Simulation summary

Formula & System & Functional & Remark & Quadrupole coupling C_Q of ¹⁷O [MHz] & Field-gradient asymmetry η \\
\hline
amorphous phase of In-Ga-Zn-O with 3:1:1 cation stoichiometry & O atom (neighbours Ga at 1.84 Å (which has 4 O), Ga at 1.86 Å (4 O), In at 2.13 Å (5 O); 2.41 Å from the defect) at an O vacancy (charge +2; the missing O was bonded to 2 In and 1 Ga; nearest metals Ga at 2.1 Å, In at 2.2 Å, In at 2.3 Å, In at 3.1 Å and Zn at 3.4 Å) & r2SCAN & such values missed their lab check; a learned potential made the glass & 5.21 & 0.08 \\
a-InGaO (In:Ga = 1:1) & O atom (neighbours Ga at 1.82 Å (which has 4 O), Ga at 2.08 Å (4 O), In at 2.15 Å (6 O), In at 2.27 Å (6 O); 2.36 Å from the defect) at an O vacancy (charge 0; the missing O was bonded to 1 In and 2 Ga; nearest metals In at 1.5 Å, Ga at 1.8 Å, Ga at 2.5 Å, Ga at 3.0 Å and Ga at 3.6 Å) & HSE06 on r2SCAN geometries & such values missed their lab check; a learned potential made the glass & -3.35 & 0.10 \\